Computed values

## hydroxylated m-HfO2(-111) (2.3 terminal OH and 2.3 μ-OH per nm²), band of the Hf-N stretch of NH bonded to C and Hf (mixed with the skeletal bend at C bonded to two C and N; skeletal bend at Hf bonded to N and six O; the lower in wavenumber of 2 such; one mode per cell) at the reacting site after the step OH* + aniline → NHPh* + H2O, cell area 1.3 nm²
r²SCAN+rVV10 results
remark: the product may have lower forms
avg. bond length (stretching bonds): 2.137 Å
Cartesian harmonic force constant k coupling the two atoms along their bond: 9.2 eV/Å²

## the gas-phase dissociative ionization e⁻ + AlMe2(CH2SiMe3) → AlMe2 + CH2SiMe3⁺ (rearranged) + 2 e⁻
CCSD(T)//ωB97X-D3(BJ) results
remark: not checked against measurements
thermodynamic threshold energy at 0 K: 10.14 eV

## SiBr2(NH2)2 + NH3 → SiBr(NH2)3 + HBr (gas-phase protonolysis)
ωB97M-V//ωB97X-D3(BJ) results
H(products) − H(reactants) at 298 K: 23.9 kJ/mol
reaction Gibbs energy ΔrG at 100 °C and 1 bar: 24.6 kJ/mol
reaction Gibbs energy ΔrG at 200 °C and 1 bar: 24.5 kJ/mol
reaction Gibbs energy ΔrG at 300 °C and 1 bar: 24.2 kJ/mol
reaction Gibbs energy ΔrG at 400 °C and 1 bar: 23.7 kJ/mol

## otherwise clean Ge(001)-2×1, reaction SiCl3* → SiCl2* + Cl* (decomposition of an adsorbed fragment; the group's Cl moves to a surface Ge atom that is two bonds from its site, and its Si atom bonds to a surface Ge atom that is two bonds from its site) at the two atoms of one dimer (Ge-SiCl3 and Ge-Cl), 2.56 nm² cell
r²SCAN+rVV10 results
remark: a state with two lone dangling bonds may have a lower, spin-polarized form
interatomic distance of the newly created Cl-Ge bond in the reaction product: 2.19 Å
interatomic distance of the newly created Si-Ge bond in the reaction product: 2.46 Å

## shorted capacitor of polar (Pca21) Hf0.5Zr0.5O2 (001) on Ti-ended TiN(111) and under Al(111), 8 cation planes thick, ordered alloy, rock-salt TiN and fcc Al strained to fit the film, abrupt single-domain model, polarization counted from cubic fluorite, polarized toward the top interface
r²SCAN+rVV10 results
remark: not checked against measurements
bulk value of the average out-of-plane cation–anion polar shift: 0.29 Å

## antipolar Pbca Hf0.5Zr0.5O2 co-doped with 3.12% Al and 3.12% Sc on the cation sublattice and charge-compensated by 1.56% vacancies on the O sublattice, fully relaxed, single Hf15Zr15AlScO63 SQS
r²SCAN+rVV10 results
effective coordination of Al atoms: 4.9
average bond length of Al: 1.902 Å
effective coordination of Hf atoms: 6.8
average bond length of Hf: 2.133 Å
effective coordination of Zr atoms: 6.6
average bond length of Zr: 2.139 Å

## the reaction C2H6* → 2 CH3* on Al/Cu-terminated θ-CuAl2(101)
rev-vdW-DF2 results
remark: not checked against measurements
reaction energy for separately adsorbed reactants and products: 0.03 eV

## amorphous In-Ga-Zn oxide (In:Ga:Zn = 2:1:1), Ga atom (with a share of the trapped electrons; neighbours O at 1.99, 2.05, 2.06 and 2.18 Å; nearest metal Ga at 2.64 Å; 1.58 Å from the defect) at an O vacancy with one H 2.1 Å away (charge -1; as H on metal; the missing O was bonded to 2 Ga and 1 Zn; the metals nearest to the vacant site are Ga at 1.6 Å, Zn at 1.9 Å, Ga at 1.9 Å, Ga at 2.7 Å and Zn at 3.4 Å)
r2SCAN results
remark: such values missed their lab check; a learned potential made the glass; it may ionize in a larger cell; metals trap two of the electrons, and in HSE06 such forms are almost never as stable as charge +1
⁷¹Ga quadrupolar coupling constant C_Q: -14.5 MHz
electric field gradient asymmetry parameter: 0.53

## B on Si's site with added H near the interface of SiO2 on Si(001) (model 2), 8.0 Å into the Si from interface 1
HSE06 results
remark: one site in one model; not checked against measurements
binding energy Eb (> 0 if bound) with respect to the H interstitial 7.0 Å deep in Si, for EF at the Si VBM: 0.85 eV
Eb (relative to H_i at 7.0 Å depth in Si, EF = EV + Eg/2 of Si, positive if bound): 0.85 eV
binding energy relative to interstitial H at a depth of 7.0 Å in the Si (positive if bound) with the Fermi level at the Si conduction band minimum: 0.13 eV

## CoI* dissociation to Co* and I* on the Co(0001) surface
r²SCAN+rVV10//rev-vdW-DF2 results
remark: the same calculation in rev-vdW-DF2 missed its lab check
Ea from the adsorbed reactant: 0.15 eV

## gas-phase oxidative addition Ir(EtCp) + SiHCl3 → IrH(SiCl3)(EtCp)
collision theory for hard spheres 5 Å across results
remark: not checked against measurements; no saddle was found, and the real rate may be far lower; needs a change of spin, so may be far slower; may be far slower at low pressure
log₁₀ k∞ at 100 °C (upper limit, singlet PES, k∞ in cm³ molec⁻¹ s⁻¹): -9.6
log₁₀ k∞ at 200 °C (upper limit, singlet PES, k∞ in cm³ molec⁻¹ s⁻¹): -9.6
log₁₀ k∞ at 300 °C (upper limit, singlet PES, k∞ in cm³ molec⁻¹ s⁻¹): -9.5
log₁₀ k∞ at 400 °C (upper limit, singlet PES, k∞ in cm³ molec⁻¹ s⁻¹): -9.5

## hydroxylated α-Al2O3(0001) surface with 15.3 bridging OH groups per nm², band of the antisymmetric deformation of CH3 bonded to Si (4 modes per cell) at the reacting site after the step O-H* + O-SiMe2(NMe2)* → (O)2SiMe2* + HNMe2 (earlier: SiMe2(NMe2)2 binds at O-H and loses NMe2 as HNMe2), cell area 1.4 nm²
PBEsol results
remark: such values missed their lab check in r2SCAN+rVV10; the product may have lower forms
intensity-weighted average harmonic wavenumber: 1372 cm⁻¹

## α-AlF3, Au_{Al} defect
DD-RSH-CAM results
remark: this charge state isn't settled
nearest-neighbour Au–F distance, charge state +2: 1.84 Å
Au displacement from the ideal lattice site, charge state +2: 0.01 Å
nearest-neighbour Au–F distance, charge state +1: 1.86 Å
Au displacement from the ideal lattice site, charge state +1: 0.00 Å
nearest-neighbour Au–F distance, charge state 0: 2.01 Å
Au displacement from the ideal lattice site, charge state 0: 0.00 Å

## NTa (P-62m), rhenium diffusing by the vacancy mechanism, Ta-substitutional, in a pair with V_Ta, rich limits at Δμi = 0 or zero vacancy formation energy, whichever is reached first, without other compounds
RPBE on r²SCAN geometries results
remark: the same calculation in r2SCAN missed its lab check; may not be converged with the cell's size; diffusion in real samples may be far faster
activation energy of diffusion with equilibrium vacancies, Ta-rich: 5.33 eV
activation energy of diffusion with equilibrium vacancies, N-rich: 3.36 eV

## low-density a-InGaZnO4 (ρ = 5.53 g/cm³), O atom (bonded to 1 In, 2 Ga and 1 Zn; 2.90 Å from the defect) at two interstitial H from a split H2 (charge 0; as one H on metal and a hydroxyl; the metals nearest to either H are Zn at 1.6 Å, Ga at 2.4 Å, Zn at 2.5 Å, Ga at 2.6 Å and Zn at 2.7 Å)
r2SCAN results
remark: not checked against measurements; a learned potential made the glass; with the core hole its sign may differ
initial-state contribution to the O 1s binding energy shift from the average over O atoms in the defect-free film: -0.06 eV
O 1s binding energy shift in the initial-state approximation, relative to the same atom without the defect: 0.38 eV

## amorphous Sc2O3, one He atom, at one cell's bottleneck, in a ring of 3 Sc and 3 O atoms, centred 1.82 Å from the nearest atom of the undisturbed glass, closest contact He to O 2.01 Å
transition-state theory on r²SCAN+rVV10 results
remark: not checked against measurements; a learned potential made the glass; uncertain by an order of magnitude or more; a real film may be far more permeable
log₁₀[P/(mol m⁻¹ s⁻¹ Pa⁻¹)] (that cell, dilute gas, 25 °C): -42.9
log₁₀[P/(mol m⁻¹ s⁻¹ Pa⁻¹)] (that cell, dilute gas, 200 °C): -32.1
log₁₀[P/(mol m⁻¹ s⁻¹ Pa⁻¹)] (that cell, dilute gas, 400 °C): -26.6